Ba2CaH6 (Fm-3m) | r2SCAN | electron band mass: 0.43 m₀